First-principles data

formula, case, theory, remark, result
N vacancy near the interface of SiO2 on Si3N4 (model 2), "at a depth of 2.2 Å in amorphous Si3N4 from interface 2, 3-fold coordinated by Si", hybrid DFT (HSE06), one site in one model, "net spin moment (charge state +3) 0.00 μB; shortest distance across the vacancy, Si-Si (charge state +3) 3.31 Å"
interstitial O near the interface of amorphous Al2O3 on amorphous In3GaZn2O8, "1.4 Å into the amorphous Al2O3 from interface 2, bonded to 1 Al + 2 O at charge +2, bonded to 3 Al + 1 In at charge -2", hybrid DFT (HSE06), one site in one model, "net spin moment (charge state +2) 0.00 μB; length of the O atom's shortest bond, to O (charge state +2) 1.381 Å; intrinsic atomic orbital (IAO) charge of the O atom (charge state +2) -0.03 e"
interstitial H near the interface of Al2O3 on Al0.25Ga0.75N(0001), "2.1 Å into the amorphous Al2O3 from interface 2, the N face, (000-1), of Al0.25Ga0.75N against Al2O3, bonded to 1 O at charge +1, bonded to 2 Al at charge -1", hybrid DFT (HSE06), one site in one model, "net spin moment (charge state +1) 0.00 μB; length of the H atom's shortest bond, to O (charge state +1) 0.979 Å; intrinsic atomic orbital (IAO) charge of the H atom (charge state +1) 0.38 e"
"graphene (free-standing) with a divacancy whose 4 rim atoms are N instead of C, plus one Se atom", TS geometry for crossing the membrane, RPBE-D3(0) on r²SCAN+rVV10 geometries, "the top is no saddle, but the path's highest minimum; the spin state depends on the k-mesh", net spin moment 0.79 μB